optPBE-vdW run on AgPdV2 (space group C2/m) finished: density of states within about 0.4 eV of the Fermi level = 1.198 states/eV per atom
DD-r2SCANH run on Cs2KMoBr6 (space group Fm-3m) finished: largest spin moment on one atom = 2.596 μB
BEEF-vdW run on Zn6Mg6Ca (space group P6/mmm), Mg-site Pb (PbMg) (15-fold site), 1 in every 18 substituted finished: density of states within about 0.4 eV of the Fermi level = 0.354 states/eV per atom
MS-B86bl run on VH4O2I2 (space group C2/m) finished: largest spin moment on one atom = 2.684 μB
PBEsol+DMFT run on L12 Pt3V, vanadium-site As (As_V), 12.5% As-doped finished: largest lasting moment of a d shell in the paramagnet = 1.404 μB, largest instantaneous moment of a d shell = 2.242 μB
r²SCAN run on CuAl2-type dichromium boride, B-site Te (TeB), 1 in every 8 substituted finished: lattice constant a = 5.262 Å, lattice constant c = 4.332 Å, mean distance from the doped site to its 10 nearest neighbours = 2.420 Å, change in volume per atom = 8.285 %
r2SCAN+D3(BJ) run on Pd5SnTe2 (space group Fmmm) finished: theoretical band gap = 0.00 eV
HSE run on BaAuZn2Ga (space group I4mm), neutral Au vacancy, 25-atom cell, from the pure elements (remark: doubtful: it includes the strain energy of another functional's geometry) finished: formation energy = 1.57 eV
EAM (force field) run on Au8Pt (space group I4/mmm) finished: shear modulus (Hill average) = 27.75 GPa, Young's modulus (Hill average) = 78.86 GPa, elastic constant C11 = 208.0 GPa, elastic constant C12 = 128.9 GPa, elastic constant C13 = 158.4 GPa, elastic constant C33 = 191.5 GPa
PBEsol+DMFT run on Co4Rh3 (space group R-3m) finished: theoretical band gap = 0.00 eV
HISS run on KAsF6 (space group R-3m), (11-20) surface, 11.2 Å film finished: electron affinity = 2.81 eV
SOGGA run on CuAgSr6 (space group P-31c) finished: density of states within about 0.4 eV of the Fermi level = 0.944 states/eV per atom
rMS-RPBEl run on TiIrZnGa (space group F-43m), Cd substituting for Ga, 1 in 8 finished: substitution energy = 1.18 eV
AM05 run on ZnNiRhHf (space group I-4m2), (100) face, 4.0-Å-thick slab finished: density of states within about 0.2 eV of the Fermi level = 0.681 states/eV per atom
GGA-PBEsol run on Nb4HfC3 (space group P63/mmc) finished: formation energy = -0.53 eV per atom
HSE06+D3(BJ) run on Ga3Se2S (space group P3m1) finished: theoretical widest gap near the Fermi level = 1.790 eV, theoretical gap between filled and empty levels = 1.790 eV
GGA-PBEsol run on Al4Ni2PtCo (space group P4mm) finished: lattice constant a = 2.873 Å, lattice constant c = 11.88 Å
HSE run on MgBi2O6 (space group P42/mnm), (001) surface, 19.6 Å film finished: surface energy = 1.54 J/m²
HSE run on Ga2Al2Li4Te5Se3 (space group P1) (remark: doubtful: it includes the strain energy of another functional's geometry) finished: energy of mixing from Li2AlGaTe4 and Li2AlGaSe4 in the Pc structure = 8.704 meV/atom
HSE run on In2Ga2P3As (space group Pm) finished: theoretical widest gap near the Fermi level = 1.229 eV, theoretical gap between filled and empty levels = 1.229 eV
GGA-PBEsol run on Ga2RuY6 (space group P-62m), (10-10) face, 20.0-Å-thick slab finished: work function = 3.07 eV
HSEsol+SOC run on GeSi3 (space group I-42d), (110) face, 11.6 Å film with H-terminated surfaces finished: theoretical smallest direct gap = 1.507 eV
r2SCAN+rVV10 run on ZnTiO3 (zinc metatitanate) (space group Cmc21) finished: volume = 10.4 Å³ per atom
DSH run on Sc2InF7 (space group Cmmm), Zr substituting for Sc, 1 in 8 finished: theoretical widest gap near the Fermi level = 3.534 eV, theoretical gap between filled and empty levels = 2.784 eV, net spin moment of the cell = 1 μB, largest spin moment on one atom = 0.538 μB
r²SCAN run on CuAg2Li3 (space group Amm2) finished: density = 5.468 g/cm³, mean distance to the nearest neighbour = 2.700 Å, lattice constant a = 4.455 Å, lattice constant b = 2.821 Å, lattice constant c = 14.50 Å, mean distance from Ag to its 12 nearest neighbours = 2.794 Å
HSE run on Mn2YGe2 (space group I4/mmm), neutral missing Ge atom (VGe), 25-site supercell finished: density of states within about 0.4 eV of the Fermi level = 0.302 states/eV per atom, spin polarisation near the Fermi level = -21.24 %, net spin moment of the cell = 41.08 μB, largest spin moment on one atom = 4.208 μB
rev-vdW-DF2 run on Ni2FeMgC (space group P4/mmm) finished: density of states within about 0.4 eV of the Fermi level = 0.747 states/eV per atom, spin polarisation near the Fermi level = -5.47 %, largest spin moment on one atom = 0.316 μB
SevenNet-l3i5 (machine-learned potential) run on Al8CuRh2 (space group C2/m), Al-site Si (SiAl) (13-fold site), 1 in every 24 substituted finished: substitution energy = 0.51 eV
r²SCAN run on PtFeRuV (space group Pmmm), neutral antisite Fe on the Ru sublattice (Fe_Ru), 32-atom supercell, referenced to the pure elements (remark: doubtful) finished: formation energy = -0.04 eV
WC run on TiHfCdO5 (space group Cmc21) (remark: doubtful) finished: hole mass (harmonic mean over directions) = 4.610 m_e
HSE06+D3(BJ) run on AsS (arsenic monosulfide) (space group C2/m) finished: density of states within about 0.4 eV of the Fermi level = 0.031 states/eV per atom
MACE-MPA-0 (machine-learned potential) run on MgCd4O5 (space group I4/m) (remark: without LO-TO splitting) finished: highest zone-center phonon frequency = 405 cm⁻¹